formula	symmetry	system	theory	remark	A_iso(⁶⁹Ga) [MHz]	⁶⁹Ga anisotropic hyperfine parameter b (A∥ = a + 2b) [MHz]
wurtzite GaN	P63mc	O on N's site next to a vacancy of Ga, charge +1, spin 3/2, about Cs symmetry, nucleus: Ga with 4 N at 1.93 to 1.94 Å, 1.94 Å from the atom with the most spin, mean of 2 alike	HSE	a state with opposed spins is lower; the ground state is unsure; the isotropic part lacks core polarization	-32.8	1.06